Calculated properties

When SnAuYCa (F-43m, cubic) is calculated with DFT-LDA (remark: doubtful: it includes the strain energy of another functional's geometry), the ΔHf is -0.8 eV atom⁻¹.

When NiRh4 (I4/m, tetragonal) is calculated with r2SCAN+rVV10, the average DOS within approximately ±0.2 eV of the Fermi level is 1.428 states/eV per atom.